Computed values

## TiWC (space group P3m1)
GGA-PBEsol results
D_calc: 10.96 g/cm3
average distance from each atom to its closest neighbor: 2.104 Å
cell length a: 2.983 Å
unit cell dimension c: 4.792 Å
average nearest-neighbor distance at the 3-coordinate W site: 2.118 Å

## HfZr₂TiO₈ (space group #35), -3% biaxial strain in the (001) plane
GGA-PBEsol results
reciprocal of the direction-averaged inverse hole effective mass: 1.917 mₑ
energy relative to the unstrained structure: 26.05 meV atom⁻¹
direction-averaged in-plane stress σ_ip (positive for tension): -11.60 GPa

## ZrTiNbN₃ (space group #44)
r²SCAN results
computed electronic band gap: 0.00 eV

## wurtzite InAs (space group P63mc)
GFN1-xTB (tight binding) results
Voigt–Reuss–Hill shear modulus: 14.68 GPa
VRH-averaged elastic modulus E: 40.31 GPa
elastic constant C11: 73.50 GPa
elastic constant C12: 44.45 GPa
elastic constant C13: 37.87 GPa
elastic constant C33: 90.94 GPa
expt.: InAs (F-43m): shear modulus 28 GPa, Young's modulus 76 GPa (polycrystal)

## LaLi₂In (space group #225), at 2 GPa
PET-OMat-S (machine-learned potential) results
volume: 21.5 Å³/atom

## ScZnInO4 (space group R3m), +1.5% biaxial strain in the (11-20) plane
GGA-PBEsol results
m_e*: 0.25 mₑ

## rhombohedral Al₄C₃ (space group #166), +1.5% biaxial strain in the (0001) plane
GGA-PBEsol results
ε_zz (z normal to the (0001) plane): -0.433 %

## B2 MgY (space group #221), started as Pmma
r²SCAN results
DOS near E_F (about ±0.4 eV): 0.972 states/eV per atom
Voigt–Reuss–Hill shear modulus: 27.64 GPa
VRH-averaged elastic modulus E: 68.48 GPa
total energy with respect to the CsCl structure type: 0.070 meV atom⁻¹
Poisson's ratio (Voigt–Reuss–Hill average): 0.239
longitudinal wave velocity of the polycrystalline aggregate: 4.878 km/s
expt.: shear modulus 26.8 GPa (Voigt average from measured stiffnesses)